DFT results

Within PBEsol, cubic NbCu₅ in F-43m is found to have an E_form of 0.10 eV atom⁻¹.